Simulation summary

1. Mg₂ScAu (space group No. 99): r2SCAN density 5.889 g/cm³, mean distance to the nearest neighbour 2.914 Å, lattice constant a 3.446 Å, lattice constant c 6.900 Å, mean distance from the Au site to its 8 nearest neighbours 2.882 Å